First-principles data

With LAK on r²SCAN geometries, we obtain for a Ga atom (bonded to 5 O; to 6 O without the defect; 2.21 Å from the defect) at an O vacancy holding one H (charge +1; as H on metal; the missing O was bonded to 2 In, 1 Ga and 1 Zn; nearest metals In at 2.1 Å, Zn at 2.2 Å, Ga at 2.2 Å, In at 2.8 Å and Ga at 3.3 Å) in a-InGaZnO4 (cooling rate 3 K/ps) (remark: such values missed their lab check; a learned potential made the glass; includes a lasting rearrangement of the glass) a C_Q(⁷¹Ga) of -13.7 MHz.